r²SCAN gives a VCr2BO6(101) slab (P-1) a specific surface energy of 1.88 J m-2.
r²SCAN gives KBa3BiZn2Ge3O14 (P21) a formation energy from the elements of -2.07 eV atom⁻¹.
r²SCAN predicts that Al2Mn5B2 (Cmce) has a largest local moment of 2.66 μ_B, a magnetic polarization J of 0.00 T, an absolute spin polarisation at the Fermi level of 0.00 % and an energy advantage of parallel spin alignment over the best alternative arrangement of -55 meV per magnetic atom.
r²SCAN+rVV10 gives ZrRuTe (F-43m) a magnetization M of 0.00 μB/atom.